Compound; Symmetry; System; Theory; C_Q(¹¹⁵In) [MHz]; net unpaired spin inside the atomic Voronoi polyhedron [electrons]
InGaZnO4; P2/m; Zn vacancy adjacent to N substituting for O (V_Zn–N_O), Ga and Zn ordered in rows, charge -2, spin 1/2, on the O site with 2 Ga and 2 Zn at a mean 2.03 Å, about Cs symmetry, nucleus: In with 6 O at 2.14 to 2.23 Å, 3.1 Å from the atom with the most spin; PBEsol on HSE06 geometries; 149; 0.000